Calculated properties

When the aqueous cleavage of the Al-O bond of Al(OH)2(H2O)-OSi(OH)3 (a cluster model of a silicate of Al) by water (3 further explicit waters, in pure water, hydrolysis) is calculated with ωB97M-V/C-PCM//B3LYP-D4 (remark: this method missed its lab check; the metal has fewer neighbors than in many solids, so may react far more easily than its film; the metal may hold too few waters; ωB97M-V's barriers on metals are below measured ones; forms with a further bridge, which can be much lower, were left out), the Gibbs energy of activation at 25 °C taken as the largest increase from the reactants or any preceding minimum is 40.8 kJ mol⁻¹ and the log10 of the per-bond transition state theory rate in s⁻¹ at 25 °C in pure H2O is 5.6.
We ran PBE0-D3(BJ)/SMD//B3LYP-D4 on Si-O bond breaking by aqueous HF/HCl etchant in the Si(CH3)(OH)2-OSiH3 cluster model of low-k carbon-doped oxide (3 further explicit waters, etchant at 1 mol/L, its parts already together, an alternative to the lowest path found, associative path) (remark: this method missed its lab check) and found that its Gibbs energy of activation at 25 °C taken as the largest increase from the reactants or any preceding minimum is 64.7 kJ mol⁻¹.
When the aqueous oxidation of the Si-Si bond of Si(SiH3)F2-SiH3 (a cluster model of silicon) by Br2 (3 further explicit waters, etchant at 1 mol/L, one-step oxidation) is calculated with ωB97M-V/C-PCM//B3LYP-D4 (remark: this method missed its lab check), the Gibbs energy of activation at 25 °C taken as the largest increase from the reactants or any preceding minimum is 77.9 kJ mol⁻¹ and the log10 k (Eyring, per bond, k in s⁻¹, 25 °C, 1 M etchant) is -0.9.
When Si–N bond cleavage in Si(CH2SiH3)(OH)2-NHSiH3 (a cluster model of SiCN) by F⁻ in aqueous solution (3 further explicit waters, etchant at 1 mol/L, associative path) is calculated with LC-ωPBE-D3(BJ)/SMD//B3LYP-D4 (remark: this method missed its lab check; ωB97M-V's Si-N barriers are far below those from measured etch rates), the Gibbs energy of activation at 25 °C taken as the largest increase from the reactants or any preceding minimum is 85.6 kJ mol⁻¹ and the log10 k (Eyring, per bond, k in s⁻¹, 25 °C, 1 M etchant) is -2.2.
We ran PBE0-D3(BJ)/SMD//B3LYP-D4 on the aqueous cleavage of the Si-N bond of Si(NHSiH3)2F-NHSiH3 (a cluster model of silicon nitride) by NH2OH (by its O) (3 further explicit waters, etchant at 1 mol/L, associative path) (remark: this method missed its lab check; ωB97M-V's Si-N barriers are far below those from measured etch rates) and found that its Gibbs energy of activation at 25 °C taken as the largest increase from the reactants or any preceding minimum is 64.1 kJ mol⁻¹ and its log10 k (Eyring, per bond, k in s⁻¹, 25 °C, 1 M etchant) is 1.6.
We ran ωB97M-V/C-PCM//B3LYP-D4 on aqueous-phase Ge–H bond breaking by the OH⁻ ion in GeH(GeH3)F-H (a molecular model of germanium) (3 further explicit waters, etchant at 1 mol/L, associative path) (remark: this method missed its lab check; rough, as its top isn't a saddle; ωB97M-V's barriers for Ge and SiGe are far above those from measured etch rates) and found that its Gibbs energy of activation at 25 °C taken as the largest increase from the reactants or any preceding minimum is 99.4 kJ mol⁻¹ and its log10 k (Eyring, per bond, k in s⁻¹, 25 °C, 1 M etchant) is -4.6.
When the aqueous cleavage of the Si-F bond of SiF3-F by HO2⁻ (keeping its O-O bond) (3 further explicit waters, etchant at 1 mol/L, an alternative to the lowest path found, associative path) is calculated with LC-ωPBE-D3(BJ)/SMD//B3LYP-D4 (remark: this method missed its lab check; rough, as a constrained structure stands in for a saddle), the Gibbs energy of activation at 25 °C taken as the largest increase from the reactants or any preceding minimum is 67.9 kJ mol⁻¹.
When the aqueous oxidation of the Si-C bond of Si(OH)3-CH3 (a cluster model of a low-k organosilicate) by HO2⁻ (3 further explicit waters, etchant at 1 mol/L, multistep oxidation) is calculated with ωB97M-V/SMD//B3LYP-D4 (remark: this method missed its lab check; probably too high, as this functional overestimates saddles with a long O-O bond), the Gibbs energy of activation at 25 °C taken as the largest increase from the reactants or any preceding minimum is 128.0 kJ mol⁻¹, the log10 k (Eyring, per bond, k in s⁻¹, 25 °C, 1 M etchant) is -9.6 and the log_10 of the per-bond second-order Eyring rate constant (M⁻¹ s⁻¹) at 25 °C in the dilute limit is -8.2.
When the aqueous cleavage of the Si-C bond of Si(OH)3-C2H5 (a cluster model of a low-k film, as made or after a plasma) by F⁻ (3 further explicit waters, etchant at 1 mol/L, associative path) is calculated with PBE0-D3(BJ)/SMD//B3LYP-D4 (remark: this method missed its lab check), the Gibbs energy of activation at 25 °C taken as the largest increase from the reactants or any preceding minimum is 167.7 kJ mol⁻¹ and the log10 k (Eyring, per bond, k in s⁻¹, 25 °C, 1 M etchant) is -16.6.
We ran ωB97M-V/SMD//B3LYP-D4 on the aqueous cleavage of the Zr-O bond of Zr(OH)3-OZr(OH)3 (a cluster model of ZrO2) by acid hydrolysis with H3O⁺ (3 further explicit waters, etchant at 1 mol/L, hydrolysis) (remark: this method missed its lab check; the metal has fewer neighbors than in many solids, so may react far more easily than its film; the metal may hold too few waters; ωB97M-V's barriers on metals are below measured ones; forms with a further bridge, which can be much lower, were left out) and found that its Gibbs energy of activation at 25 °C taken as the largest increase from the reactants or any preceding minimum is 58.1 kJ mol⁻¹ and its log10 k (Eyring, per bond, k in s⁻¹, 25 °C, 1 M etchant) is 2.6.
When Si–O bond cleavage in Si(OH)2F-OSiH3 (a cluster model of SiO2) by F⁻ in aqueous solution (3 further explicit waters, etchant at 1 mol/L, associative path) is calculated with ωB97M-V/SMD//B3LYP-D4 (remark: this method missed its lab check), the Gibbs energy of activation at 25 °C taken as the largest increase from the reactants or any preceding minimum is 62.0 kJ mol⁻¹, the log10 k (Eyring, per bond, k in s⁻¹, 25 °C, 1 M etchant) is 1.9 and the log_10 of the per-bond second-order Eyring rate constant (M⁻¹ s⁻¹) at 25 °C in the dilute limit is 2.1.
We ran r²SCAN-D4/SMD//B3LYP-D4 on the aqueous cleavage of the Si-H bond of Si(OSiH3)3-H (a cluster model of silicon's native oxide) by HF with HCl (3 further explicit waters, etchant at 1 mol/L, its parts already together, an alternative to the lowest path found, direct path with no adduct) (remark: this method missed its lab check) and found that its Gibbs energy of activation at 25 °C taken as the largest increase from the reactants or any preceding minimum is 89.4 kJ mol⁻¹.
We ran PBE0-D3(BJ)/SMD//B3LYP-D4 on aqueous Sn-O scission with OH⁻ as the etching species (Sn(OH)3-OSn(OH)3 cluster for SnO2) (no further explicit waters, etchant at 1 mol/L, hydrolysis) (remark: this method missed its lab check; the metal has fewer neighbors than in many solids, so may react far more easily than its film; the metal may hold too few waters; with so few waters the separated reactants lie too high, so the etchant seems too reactive; ωB97M-V's barriers on metals are below measured ones; forms with a further bridge, which can be much lower, were left out) and found that its Gibbs energy of activation at 25 °C taken as the largest increase from the reactants or any preceding minimum is 91.2 kJ mol⁻¹ and its log10 k (Eyring, per bond, k in s⁻¹, 25 °C, 1 M etchant) is -3.2.
When Si-O bond cleavage in Si(OH)2F-OH by H3PO4 in aqueous solution (3 further explicit waters, etchant at 1 mol/L, associative path) is calculated with r²SCAN-D4/SMD//B3LYP-D4 (remark: this method missed its lab check), the Gibbs energy of activation at 25 °C taken as the largest increase from the reactants or any preceding minimum is 37.5 kJ mol⁻¹ and the log10 k (Eyring, per bond, k in s⁻¹, 25 °C, 1 M etchant) is 6.2.
We ran ωB97M-V/SMD//B3LYP-D4 on the aqueous cleavage of the Si-N bond of Si(OPO(OH)2)(OH)2-NHSiH3 (a cluster model of nitride in phosphoric acid) by H3PO4 (3 further explicit waters, etchant at 1 mol/L, associative path) (remark: this method missed its lab check; ωB97M-V's Si-N barriers are far below those from measured etch rates) and found that its Gibbs energy of activation at 25 °C taken as the largest increase from the reactants or any preceding minimum is 33.0 kJ mol⁻¹ and its log10 k (Eyring, per bond, k in s⁻¹, 25 °C, 1 M etchant) is 7.0.
We ran ωB97M-V/SMD//B3LYP-D4 on the Ge-H cleavage reaction between F⁻(aq) and the Ge(SiH3)(OH)2-H cluster model of SiGe (3 further explicit waters, etchant at 1 mol/L, an alternative to the lowest path found, associative path) (remark: this method missed its lab check; ωB97M-V's barriers for Ge and SiGe are far above those from measured etch rates) and found that its Gibbs energy of activation at 25 °C taken as the largest increase from the reactants or any preceding minimum is 144.0 kJ mol⁻¹.
We ran DLPNO-CCSD(T)/CBS//B3LYP-D4 plus ωB97M-V/SMD solvation on the HF-induced splitting of the Si–N bond in a water-solvated silicon nitride cluster (Si(NHSiH3)2F-NHSiH3) (3 further explicit waters, etchant at 1 mol/L, associative path) (remark: this method missed its lab check; ωB97M-V's Si-N barriers are far below those from measured etch rates) and found that its Gibbs energy of activation at 25 °C taken as the largest increase from the reactants or any preceding minimum is 57.2 kJ mol⁻¹ and its log10 k (Eyring, per bond, k in s⁻¹, 25 °C, 1 M etchant) is 2.8.
When Si–O bond cleavage by aqueous HF2⁻ in the low-k organosilicate cluster model Si(OSiH3)2(CH3)-OSiH3 (3 further explicit waters, etchant at 1 mol/L, associative path) is calculated with ωB97M-V/C-PCM//B3LYP-D4 (remark: this method missed its lab check), the Gibbs energy of activation at 25 °C taken as the largest increase from the reactants or any preceding minimum is 65.9 kJ mol⁻¹ and the log10 k (Eyring, per bond, k in s⁻¹, 25 °C, 1 M etchant) is 1.2.
When the aqueous cleavage of the Si-O bond of Si(OH)2-O in the ring Si(OH)2O(Si(OH)2O)3 (a cluster model of SiO2) by H3PO4 (3 further explicit waters, etchant at 1 mol/L, an alternative to the lowest path found, associative path) is calculated with r²SCAN-D4/SMD//B3LYP-D4 (remark: this method missed its lab check), the Gibbs energy of activation at 25 °C taken as the largest increase from the reactants or any preceding minimum is 74.8 kJ mol⁻¹.
When the wet-etch reaction in which liquid water breaks the Si-Si bond of silicon modeled as a Si(SiH3)2F-SiH3 cluster (3 further explicit waters, in pure water, an alternative to the lowest path found, associative path) is calculated with ωB97M-V/C-PCM//B3LYP-D4 (remark: this method missed its lab check), the Gibbs energy of activation at 25 °C taken as the largest increase from the reactants or any preceding minimum is 121.3 kJ mol⁻¹.
We ran r²SCAN-D4/SMD//B3LYP-D4 on the aqueous cleavage of the Si-N bond of Si(NHSiH3)(NH2)2-NHSiH3 (a cluster model of silicon nitride) by HF2⁻ (3 further explicit waters, etchant at 1 mol/L, an alternative to the lowest path found, associative path) (remark: this method missed its lab check; ωB97M-V's Si-N barriers are far below those from measured etch rates) and found that its Gibbs energy of activation at 25 °C taken as the largest increase from the reactants or any preceding minimum is 61.9 kJ mol⁻¹.
We ran LC-ωPBE-D3(BJ)/SMD//B3LYP-D4 on the aqueous cleavage of the Si-Si bond of Si(SiH3)(PH2)(OH)-SiH3 (a cluster model of silicon with phosphorus) by HF (3 further explicit waters, etchant at 1 mol/L, associative path) (remark: this method missed its lab check) and found that its Gibbs energy of activation at 25 °C taken as the largest increase from the reactants or any preceding minimum is 109.8 kJ mol⁻¹ and its log10 k (Eyring, per bond, k in s⁻¹, 25 °C, 1 M etchant) is -6.4.
We ran ωB97M-V/C-PCM//B3LYP-D4 on cleavage of the Si–O bond in Si(CH3)(OH)2-OH, a molecular model of low-k organosilicate glass, by aqueous H3PO4 (3 further explicit waters, etchant at 1 mol/L, an alternative to the lowest path found, associative path) (remark: this method missed its lab check) and found that its Gibbs energy of activation at 25 °C taken as the largest increase from the reactants or any preceding minimum is 87.4 kJ mol⁻¹.
When the aqueous Ga(OH)2(H2O)-AsH2 + H2SO4 reaction (Ga–As cleavage, GaAs cluster model) (3 further explicit waters, etchant at 1 mol/L, its parts already together, a path on which the metal first binds the new group) is calculated with ωB97M-V/SMD//B3LYP-D4 (remark: this method missed its lab check; the metal has fewer neighbors than in many solids, so may react far more easily than its film; the metal may hold too few waters; ωB97M-V's barriers on metals are below measured ones), the Gibbs free energy barrier at 25 °C (largest rise from the reactants or any preceding minimum, including off-path minima) is 71.2 kJ mol⁻¹ and the log10 of the reaction rate per bond in 1/s from the Eyring equation at 25 °C with the preassociated etchant complex at 1 M is 0.3.